Simulation summary

3C-silicon carbide, cobalt interstitial defect (Coᵢ), charge -1, no free-carrier scattering, 1e20 defects/cm³ | r2SCAN + T-matrix and Boltzmann transport (remark: this method missed its lab check on dopants that give free carriers; the defect's scattering is probably a little low; may not be converged in the phonon mesh) | relative lowering of the 300 K lattice thermal conductivity: 54 % | added lattice thermal resistivity Δ(1/κ_L) at 300 K: 2.3 m K/kW
bixbyite indium oxide (space group Ia3̄), sodium at the indium position (NaIn), C2-symmetric In site, charge -2, no free-carrier scattering, 1e20 defects/cm³ | r2SCAN + T-matrix and Boltzmann transport (remark: this method missed its lab check on dopants that give free carriers; the defect's scattering is probably a little low; the change in the bonds probably reaches beyond the atoms calculated) | relative lowering of the 300 K lattice thermal conductivity: 9.1 % | added lattice thermal resistivity Δ(1/κ_L) at 300 K: 7.4 m K/kW